Calculated properties

Compound, Space group, Method, Remark, DOS near E_F (about ±0.2 eV) [states/eV per atom], Maximum local spin moment [μB], Largest magnitude of the atomic orbital moment μ_L [μB]
SrCrGe, P4/nmm, PBEsol+SOC, not the ground state, 0.675, 2.649, 0.011